Formula	Case	Functional	Remark	Result
gaseous Ru(CO)3(PF3)⁻	doublet, anion of: tricarbonyl(trifluorophosphine)ruthenium	ωB97X-D3(BJ)	-	largest ∠C–Ru–P 116 °
H at an O vacancy site in amorphous In Zn oxide with In and Zn in the atomic ratio 2:1	-	DD-PBE0	a learned potential made the glass; not checked against measurements; in r2SCAN it would probably ionise first at some sites	site-to-site standard deviation of the minimum single-hop barrier from metal-bound H to a hydroxyl, q = +1 0.36 eV; site-to-site variation (standard deviation) of the lowest single-step migration energy, H moving among metals at charge +1 0.44 eV